When H loss from hfac* to give CF3C(O)CC(CF3)O* and H* on the (100) surface of rhodium (hfac: hexafluoroacetylacetonate) is calculated with r2SCAN+rVV10//rev-vdW-DF2 (remark: the same calculation in rev-vdW-DF2 missed its lab check), the intrinsic activation energy of the surface step, from the adsorbed reactant is 0.54 eV.